{"formula": "AgCuF4", "sg": "#15", "xc": "r2SCAN", "nearest neighbours (Cu–F) [Å]": 1.80, "nearest neighbours (Ag–F) [Å]": 2.35}
{"formula": "Ti3NbMn8", "sg": "#156", "xc": "r2SCAN", "nearest neighbours (Mn–Mn) [Å]": 2.42, "nearest neighbours (Ti–Ti) [Å]": 2.86, "nearest neighbours (Ti–Nb) [Å]": 2.87}
{"formula": "C20H32Cl2MnN4O12", "sg": "#2", "xc": "r2SCAN+rVV10", "nearest neighbours (H–O) [Å]": 0.97, "nearest neighbours (H–C) [Å]": 1.08, "nearest neighbours (N–O) [Å]": 1.30, "nearest neighbours (C–C) [Å]": 1.37, "nearest neighbours (H–Cl) [Å]": 2.10, "nearest neighbours (Mn–O) [Å]": 2.14}
{"formula": "C16H18N4Na2O12V2", "sg": "#2", "xc": "r2SCAN+rVV10", "nearest neighbours (Na–O) [Å]": 2.27}
{"formula": "LaAuZn2Ge", "sg": "Imm2", "xc": "r2SCAN", "nearest neighbours (Zn–Ge) [Å]": 2.47, "nearest neighbours (Au–Zn) [Å]": 2.57, "nearest neighbours (Zn–Zn) [Å]": 2.57, "nearest neighbours (La–Ge) [Å]": 3.28}
{"formula": "C13H17BrClNO2", "sg": "#4", "xc": "r2SCAN+rVV10", "nearest neighbours (C–H) [Å]": 1.09, "nearest neighbours (C–N) [Å]": 1.15, "nearest neighbours (C–O) [Å]": 1.42, "nearest neighbours (C–Cl) [Å]": 1.81, "nearest neighbours (C–Br) [Å]": 1.98}
{"formula": "Co3Pt", "sg": "#65", "xc": "r2SCAN", "nearest neighbours (Co–Co) [Å]": 2.57, "nearest neighbours (Co–Pt) [Å]": 2.57}
{"formula": "CoP2O6", "sg": "C2/c", "xc": "r2SCAN+U", "nearest neighbours (P–O) [Å]": 1.48, "nearest neighbours (Co–O) [Å]": 2.04}